DFT results

Compound; Symmetry; Theory; Result
(10-13) hexagonal ZrTaB4 surface; P6/mmm; DFT (r2SCAN); surface energy 2.7 J/m2
cubic CdS(111)B/cubic AlAs(111)A interface, coincidence cell 3; -; r²SCAN+rVV10 with HSE06 band edges; "valence offset (film less substrate) -0.815 eV; conduction offset (film less substrate) -0.684 eV"